Calculated properties

Cu2SO4 in Fddd (temperature: 600, bands: hse06, carriers: holes, doping: 19) was studied in AMSET without the carriers' screening of phonons (r2SCAN's bands fitted to HSE06's, with spin-orbit coupling), where its AMSET-calculated hole mobility μ$_{h}$ at 600 K equals 0.0 cm2/V·s, its AMSET hole mobility along the second-best axis at 600 K equals 0.0 cm2/V·s, its polar optical phonon (POP) fraction of intrinsic hole scattering at 600 K equals 92 %, its Fröhlich scattering rate for holes in the pristine material at 600 K equals 1301.4 per ps, its μ$_{p}$ from AMSET at 600 K and 10¹⁹ holes/cm³ equals 0.0 cm2/V·s and its hole conductivity σ$_{p}$ from AMSET (10¹⁹ holes/cm³, 600 K) equals 0.00 S/cm.
Within DFT (r2SCAN), K8SnSb4 in Fd-3m is found to have a bulk modulus B of 14 GPa.
Within DFT (r2SCAN), CdPrRbS$_{3}$ in P6$_{3}$mc, #186 is found to have a crystal density of 4.22 g/cc and an E$_{compound}$ − E$_{competing}$ phases of 25 meV/atom.
ordered Sc$_{0.5}$Ga$_{0.5}$N in P3m1, #156 was studied in r2SCAN+rVV10, where its calculated smallest direct gap equals 3.00 eV.
Within DFT (r2SCAN), CoO$_{4}$Ta in P$\bar{4}$2$_{1}$m, #113 is found to have a mean linear thermal expansion coefficient at room temperature within the full quasi-harmonic approximation (r2SCAN) of 4.2 10⁻⁶/K, a percentage of the positive CTE contribution offset by negative-Grüneisen modes at room temperature (r2SCAN) of 4 % and a lattice heat conductivity over linear thermal expansivity (λ$_{lat}$/α) at room temperature with the r2SCAN functional of 4.44 MW/m.
B$_{6}$O$_{12}$Te in Pnnm, #58 (temperature: 300, mass of: B, mass: 27.0) was studied in Boltzmann equation in r2SCAN, with B's mass set to 27, where its r2SCAN Boltzmann-transport lattice thermal conductivity κ$_{lat}$ at room temperature, averaged over x, y and z, with the mass of one element artificially changed equals 30.07 W/m·K, its maximum directional κ$_{L}$ at room temperature from the r2SCAN phonon Boltzmann transport equation with one element's mass modified equals 35.47 W/m·K, its lowest directional κ$_{L}$ at room temperature (r2SCAN, phonon BTE, mass of one element altered) equals 26.61 W/m·K, its lattice thermal conductivity anisotropy κ$_{max}$/κ$_{min}$ at room temperature with one element's mass changed (BTE, r2SCAN) equals 1.33, its mean phonon thermal conductivity of the isotopically pure crystal at room temperature from the Boltzmann transport equation in r2SCAN, with the mass of one element altered equals 31.35 W/m·K and its r²SCAN BTE mode-averaged phonon linewidth normalized by frequency at room temperature with mass substitution on one element equals 0.74 %.
NaCa2Lu2AsSe2S2 in C2/m (carriers: holes) was studied in hybrid DFT (HSE06), where its HSE06 hole effective mass along the lightest direction equals 0.24 m_e, its HSE06 hole effective mass along the heaviest direction equals 1.92 m_e, its assured hole density-of-states effective mass (HSE06) equals 0.74 m_e, its valence band complexity factor N$_{v}$*K* from HSE06 equals 1.6, its assured hole Fermi surface complexity factor (HSE06) equals 1.6 and its HSE06 minimum direct VB1–VB2 splitting near the VBM equals 0.61 eV.
delafossite AgAlO$_{2}$ in R$\bar{3}$m, #166 (carriers: electrons) was studied in PBEsol, with HSE06's band energies, where its acoustic-phonon resistivity share ρ$_{ac}$/ρ for electrons (nearest 5%) equals 20 % and its conduction-band density-of-states mass from the HSE06 band structure equals 0.66 m_e.
Within DFT (r2SCAN), ordered Sc$_{2}$Hf$_{0.5}$Ti$_{0.5}$N$_{3}$ in C2, #5 is found to have a formation energy per atom of -2.1 eV atom⁻¹.
Within G0W0 with spin-orbit coupling, PtSSi in P2$_{1}$3, #198 is found to have a calculated electronic band gap of 1.9 eV.
Measurements on GeTe (R3m) find an optical gap of 0.8 eV (crystalline, approximate absorption edge, probably Burstein-shifted above the true gap). GeTe in P6$_{3}$mc, #186 was studied in hybrid DFT (HSE06), where its calculated electronic band gap equals 0.0 eV.
Within AMSET without the carriers' screening of phonons (r2SCAN's bands fitted to HSE06's, with spin-orbit coupling), ZnRh2O4 in Fd-3m (temperature: 900, bands: hse06, carriers: electrons, doping: 19) is found to have a S (AMSET, n$_{e}$ = 10¹⁹ cm⁻³, T = 900 K) of -506 μV/K, a maximum n-type power factor at 900 K (AMSET) of 29.7 μW/(cm K²), a peak n-type thermoelectric power factor S²σ at 900 K along the most favorable axis, from AMSET of 29.7 μW/(cm K²), a thermoelectric power factor (PF) anisotropy ratio, best/worst axis, with electron doping optimised for the best axis (AMSET, T = 900 K) of 1.0 and a ZT at optimal n-type doping (T = 900 K, assumed κ$_{L}$) of 1.40.
In the lab, Cr2O3 (corundum type, R-3c) shows a bulk modulus of 238 GPa (Birch-Murnaghan fit, K' fixed at 4). Within r2SCAN+U, Cr2O3 in C2/m is found to have a bulk modulus B of 152 GPa.
Within DFT (r2SCAN), Dy$_{2}$MoO$_{6}$ in P2/c, #13 (remark: 4f levels left out) is found to have a calculated electronic band gap of 2.8 eV.
Within r2SCAN+rVV10, AlAsGe$_{8}$ in R3m, #160 is found to have a modulus of rigidity of 52 GPa and a Young modulus of 127 GPa.
Within r2SCAN+rVV10, Er5Ga3 in P63/mcm is found to have a formation energy per atom of -0.6 eV atom⁻¹.
Within DFT (r2SCAN), AuZn$_{2}$ in I4/mmm, #139 is found to have a modulus of rigidity of 20 GPa and a Young modulus of 56 GPa.
ordered Ge$_{0.75}$Si$_{0.25}$O$_{2}$ in Cmmm, #65 was studied in HSEsol, where its average volume per atom equals 9 Å^3/atom.
Within hybrid DFT (HSE06), BiCoO$_{6}$SrTi in P4mm, #99 is found to have a calculated smallest direct gap of 3.24 eV.
Within r2SCAN, from the Fermi surface, HfTi3N4 in Pm-3m is found to have an average plasma frequency of 7.35 eV.
anti-bixbyite Mg$_{3}$N$_{2}$ was studied in DFT (r2SCAN), where its bulk modulus B equals 119 GPa.
Ir$_{4}$OsPtSb$_{6}$Ta$_{3}$Y$_{3}$ in P$\bar{6}$2m, #189 was studied in Meep, on r2SCAN, where its wire-grid extinction ratio (ER) at λ = 365 nm equals 42.1 dB and its transmission of the wire grid at 365 nm equals 62 %.
Within phonons at Γ and the response to a field (r2SCAN+rVV10), ordered K$_{0.5}$Na$_{0.5}$In$_{0.25}$Al$_{0.75}$BiSb$_{3}$ in Pm, #6 (temperature: 600, bands: hse06, carriers: electrons, doping: 19) is found to have a static dielectric constant used in AMSET of 16.7 and an effective PO phonon energy ħω_PO of 14 meV.
SnSe2 in Fd-3m (temperature: 900, bands: hse06, carriers: holes, doping: 19) was studied in phonons at Γ and the response to a field (r2SCAN), where its static dielectric constant used in AMSET equals 15.4 and its effective PO phonon energy ħω_PO equals 23 meV.
The (213) surface of AgGaSnSiP4 in I-4 was studied in DFT (r2SCAN) (remark: may be polar), where its surface energy σ equals 0.9 J/m^2.
a La$_{2}$LiMg$_{16}$(21$\bar{3}$1) slab in R3m, #160 was studied in DFT (r2SCAN), where its surface energy σ equals 0.9 J/m^2.
The (11-20) surface of BaMnO3 in P63cm was studied in DFT (r2SCAN), where its surface energy σ equals 0.7 J/m^2.
BiSe$_{3}$Si in R$\bar{3}$, #148 was studied in hybrid DFT (HSE06), where its calculated smallest direct gap equals 1.30 eV.
Within r2SCAN, for the best-conducting or the mean polarisation, AuNa$_{4}$O in Cmcm, #63 is found to have a threshold energy for interband transitions to give ε″ = 1 (most conductive or averaged polarisation) of 0.40 eV and a lowest plasmon energy ħω_p (highest-conductivity or averaged polarization) of 1.07 eV.
a (10-11)-oriented PbDy2N surface in No. 194 was studied in DFT (r2SCAN), where its surface energy σ equals 1.2 J/m^2.
Co$_{5}$Te$_{8}$ in P$\bar{3}$m1, #164 was studied in DFT (r2SCAN), where its bulk modulus B equals 63 GPa.
IrScSe$_{3}$ in P2$_{1}$/c, #14 (NSP calculation) was studied in DFT (r2SCAN), where its average volume per atom equals 21 Å^3/atom.